[r2SCAN meta-GGA] monoclinic MgZr₅N₆ (space group C2/m): worst-axis ρ0λ = 17.3 ×10⁻¹⁶ Ω m²
[r2SCAN+rVV10] monoclinic Sr₃Mg₂Sb₄ (space group C2/m): worst-axis ρ0λ = 896 ×10⁻¹⁶ Ω m²
[r2SCAN meta-GGA] tetragonal Cu₂NiBS₄ (space group I4̄): worst-axis ρ0λ = 160 ×10⁻¹⁶ Ω m²
[r2SCAN meta-GGA] hexagonal IrZn₃ (space group P6₃/mmc): worst-axis ρ0λ = 12.6 ×10⁻¹⁶ Ω m²